Mo3Si in Pm-3n, Cr diffusion by exchange with a vacancy, substitutional on the Mo site, paired with a Mo vacancy, chemical potentials limited by the elemental phases or spontaneous vacancy formation, competing compounds neglected by RPBE on r²SCAN geometries (remark: the same calculation in r2SCAN missed its lab check; diffusion in real samples may be far faster) => diffusion activation energy at the equilibrium vacancy concentration under Mo-rich conditions 4.45 eV, diffusion activation energy at the equilibrium vacancy concentration under Si-rich conditions 4.04 eV
Nb2N in P-31m, Hf migration by the vacancy mechanism, on Nb's site, paired with a vacancy of Nb, rich limits set by the pure elements or spontaneous vacancies, ignoring other compounds by DFT (r2SCAN) (remark: this method missed its lab check; diffusion in real samples may be far faster) => diffusion activation energy at the equilibrium vacancy concentration under Nb-rich conditions 6.06 eV, diffusion activation energy at the equilibrium vacancy concentration under N-rich conditions 4.48 eV
CHf in Fm-3m, Si diffusion by exchange with a vacancy, substitutional on the Hf site, paired with a Hf vacancy, chemical potentials limited by the elemental phases or spontaneous vacancy formation, competing compounds neglected by PBEsol on r²SCAN geometries (remark: the same calculation in r2SCAN missed its lab check; a lower path may be missing; diffusion in real samples may be far faster) => diffusion activation energy at the equilibrium vacancy concentration under Hf-rich conditions 10.52 eV, diffusion activation energy at the equilibrium vacancy concentration under C-rich conditions 9.30 eV
W in Pm-3n, Rh migration by the vacancy mechanism, on W's site, paired with a vacancy of W by DFT (r2SCAN) (remark: this method missed its lab check on differences between solutes) => Q with thermal equilibrium vacancies 6.85 eV, activation energy of diffusion at a fixed vacancy concentration 3.09 eV